Simulation summary

ZrV2C2 (space group Immm, #71) by rev-vdW-DF2 -> density of states N(E) averaged over approximately E_F ± 0.2 eV 0.383 states/eV per atom
WNi4Al3 (space group I4/mmm, #139), +1% [001] uniaxial strain by DFT-HSE06 -> density of states N(E) averaged over approximately E_F ± 0.2 eV 0.350 states/eV per atom
L12 TiAl3 (space group Pm-3m, #221), +1.5% (001) biaxial strain by WC -> mean atomic volume 15.7 A^3/atom
LaTlTe2 (space group R-3m, #166) by DFT (LDA) -> hole effective mass (harmonic mean over directions) 0.233 m₀
BaPdF5 (space group Immm, #71), +1% biaxial (001) strain at constant perpendicular cell length by PBEsol+DMFT -> largest persistent d-electron local moment in the paramagnet 0.869 Bohr magnetons, maximum equal-time d-shell moment 1.159 Bohr magnetons
AuCuS (space group Cmcm, #63) by DFT-r2SCAN -> polycrystalline shear modulus in the Voigt-Reuss-Hill approximation 20.53 GPa, E_VRH 55.74 GPa, Poisson's ratio ν_H in the Hill approximation 0.357, aggregate compressional wave velocity V_P 3.254 km/s, speed of sound (shear waves, polycrystal) 1.534 km/s, Debye temperature from elastic constants 194.1 K
YCuSe2 (space group C2/m, #12) by SCAN (remark: doubtful: it includes the strain energy of another functional's geometry) -> ΔH_f -1.40 eV/atom
PdAu (space group R-3m), +3% biaxial strain in the (11-20) plane by EAM (force field) -> elastic strain energy 17.21 meV per atom, avg. in-plane stress (+ = tension) 5.743 GPa